a free-standing (011) film of 5 cation layers cut from non-polar orthorhombic (Pbcn) HfO2, indexed on a 4.9 × 5.7 × 5.2 Å cell, bare; one-shot HSE06 on r2SCAN+rVV10 orbitals and geometries (remark: not checked against measurements; it may have no barrier to the lower form; only metastable; the k-mesh can miss a band edge); E_vac − E_VBM averaged over both surfaces 7.41 eV; electron affinity referenced to the mean vacuum level of the two surfaces 1.79 eV; calculated energy gap (counting any surface states) 5.62 eV
polar o-phase (Pca21) ZrO2 (001) film with 2 layers of metal ions and vacuum on both sides, bare surfaces, in-plane lattice vectors optimized, as-cleaved areas, polar c-axis, faces assigned from the as-cleaved polarization; r2SCAN+rVV10 (remark: not checked against measurements; the film left that phase as it relaxed, and what it became depends on the search; the k-mesh can miss a band edge); ionization potential of the positively poled surface 8.59 eV; ionization potential of the negatively polarized surface 8.59 eV; electron affinity (positive polarization face) 3.51 eV; depth of the conduction band minimum below the vacuum level of the negative polar face 3.51 eV; calculated energy gap (counting any surface states) 5.08 eV
polar o-phase (Pca21) Hf0.5Zr0.5O2 (010) film with 6 layers of metal ions and vacuum on both sides, polar axis c, Hf and Zr in alternate planes, with 1 × (3 O replaced by 2 N) on each face per 27 Å² cell; HSE06 on r2SCAN+rVV10 geometries (remark: not checked against measurements; the k-mesh can miss a band edge); IE (higher-E_vac face) 7.11 eV; ionisation potential referenced to the lower of the two faces' vacuum levels 5.62 eV; χ (face with higher E_vac) 3.89 eV; electron affinity Eea of the termination with the lower vacuum energy 2.40 eV; calculated energy gap (counting any surface states) 3.22 eV